DFT results

crystal, space group, case, method, remark, calculated VBM–CBM gap [eV], measured
Fr2LuAgI5Br, I4mm, -, B3PW91, -, 3.55, -
monoclinic SrSnO3 (strontium stannate), C2/m, -, r2SCAN, -, 2.95, SrSnO3 (Pnma): band gap = 4.16 eV
triclinic Mg6SO3Se2, P1, +1% biaxial strain in the (100) plane, HSE06, -, 2.66, -
trigonal PbCdSnS3, P3m1, +1.5% biaxial strain in the (0001) plane, HISS, -, 1.10, -
monoclinic InPbI2Br, Cm, -, B1WC, -, 2.30, -
rhombohedral CaHfO3 (calcium hafnate), R3c, -, WC, -, 4.69, -
orthorhombic NaIO3 (sodium iodate), Pmn2_1, -, HSE06, -, 3.18, -
MgSnF6, Fm-3m, at 4 GPa, LC-ωPBE, -, 13.78, -
CuPb2As3, Cc, "+3% biaxial strain in the (010) plane, other dimensions held", PBEsol, -, 0.00, -
Mg2PdO4, Cmmm, -, HSE06, -, 3.54, -
GaAlN2, P4/mmm, -, HSE06, -, 2.54, -
tetragonal La2O2Te (lanthanum oxytelluride), I4/mmm, -, LDA (VWN), -, 1.94, -
hexagonal Rb2NaP, P6_3/mmc, +0.75% biaxial strain in the (0001) plane, DD-RSH-CAM, -, 1.14, -
rhombohedral BaPtF6 (barium hexafluoroplatinate), R-3m, -, HSE06, -, 4.76, -
trigonal CuO (cupric oxide), P3m1, -, HSE06, "doubtful: a missing or small moment may come from starting with too little spin, or none", 0.00, -
tetragonal ordered Li0.5Na0.5Cl, I-42d, -, r2SCAN, -, 5.87, -